DFT (r2SCAN) predicts that SrBaH3Cl (No. 12) has a density ρ of 3.888 g/cm³, an average nearest-neighbor distance of 2.616 Å, a unit-cell edge length a of 15.99 Å, a lattice constant b of 4.263 Å, a lattice parameter c of 7.426 Å and a β (conventional cell) of 117.2 °. DFT (r2SCAN) gives Cd2TaAlB8 (P6/mmm) a density ρ of 7.089 g/cm³, an average nearest-neighbor distance of 2.029 Å and a unit-cell edge length a of 3.057 Å. DFT (r2SCAN) gives Ag2CuC3N3SeS2 (No. 8) a density ρ of 3.221 g/cm³, an average nearest-neighbor distance of 1.533 Å, a unit-cell edge length a of 7.259 Å, a lattice constant b of 12.43 Å, a lattice parameter c of 6.168 Å and a β (conventional cell) of 112.0 °. DFT (r2SCAN) predicts that MgCu2GeS2Te2 (No. 42) has a density ρ of 4.819 g/cm³, an average nearest-neighbor distance of 2.401 Å, a unit-cell edge length a of 8.187 Å, a lattice constant b of 8.197 Å, a lattice parameter c of 11.16 Å and a Mg-site bond length averaged over the 4 nearest neighbours of 2.642 Å. DFT (r2SCAN) predicts that Be2Si2P3Sb (No. 5) has a density ρ of 3.257 g/cm³, an average nearest-neighbor distance of 2.229 Å, a unit-cell edge length a of 11.74 Å, a lattice constant b of 5.286 Å, a lattice parameter c of 5.296 Å and a β (conventional cell) of 116.3 °. DFT (r2SCAN) gives NbTi3Si4 (Pm) a density ρ of 4.868 g/cm³, an average nearest-neighbor distance of 2.481 Å, a unit-cell edge length a of 5.007 Å, a lattice constant b of 3.655 Å, a lattice parameter c of 6.504 Å and a β (conventional cell) of 90.01 °. DFT (r2SCAN) predicts that Al2GaP3 (No. 71) has a density ρ of 3.663 g/cm³, an average nearest-neighbor distance of 2.522 Å, a unit-cell edge length a of 3.594 Å, a lattice constant b of 5.061 Å, a lattice parameter c of 10.80 Å and a P-site bond length averaged over the 6 nearest neighbours of 2.539 Å. DFT (r2SCAN) gives Cs2Hg2Br2ICl3 (Pm) a density ρ of 4.306 g/cm³, an average nearest-neighbor distance of 2.735 Å, a unit-cell edge length a of 7.916 Å, a lattice constant b of 6.437 Å, a lattice parameter c of 8.389 Å and a β (conventional cell) of 107.0 °.